Calculated properties

Calculations on an O atom (neighbours Ga at 1.87 Å (which has 4 O), Ga at 1.95 Å (6 O), In at 2.07 Å (5 O)) in amorphous InGaZnO₄ generated with a cooling rate of 3 K/ps (pristine structure from quench run 5, 1 eV line broadening, absolute energy scale set by the measured peak of ZnO) with LAK with a full core hole on r2SCAN geometries (remark: not checked against measurements; a learned potential made the glass) yield an O K-edge absorption cross section at the 1st of 4 peaks of 1.04 Mb, a X-ray absorption cross-section σ at the 2nd of 4 O K-edge peaks of 0.86 Mb, an O K-edge absorption cross section at the 3rd of 4 peaks of 0.69 Mb and an O K-edge absorption cross section at the 4th of 4 peaks of 0.35 Mb.